{"compound": "Sc3AlN4", "space_group": "C2/m", "method": "r2SCAN", "shear modulus (Hill average) [GPa]": 160.0, "Young's modulus (Hill average) [GPa]": 386.6, "Poisson's ratio (Hill average)": 0.208, "longitudinal speed of sound in a polycrystal [km/s]": 10.11, "transverse speed of sound in a polycrystal [km/s]": 6.136, "elastic Debye temperature [K]": 917.6}